Computed values

compound  symmetry  theory  calculated band gap [eV]  lab value
cubic PbCsCl$_3$  Pm$\bar{3}$m, No. 221  GGA-PBE  2.21  -
NbW2MoSi8  Cmmm  GGA-PBEsol  0.00  -
BiLiO$_3$  R$\bar{3}$c, No. 167  HSE06@PBE  1.67  BiLiO3 (Pccn): optical gap = 1.8 eV (diffuse reflectance)
Ag$_2$Li  P2/m, No. 10  GGA-PBE  0.00  -